First-principles data

C₃H₂₀N₄O₁₀ in Fmm2, No. 42 (at 3 GPa) was studied in vdW-DF3-opt2 (remark: doubtful), where its reciprocal of the direction-averaged inverse hole effective mass equals 5.060 mₑ.